Simulation summary

Within PBE, the (010) surface plane of GeSi2N4 (space group #11) (5.9 Å thin film) is found to have an ionization potential (IP) of 6.21 eV.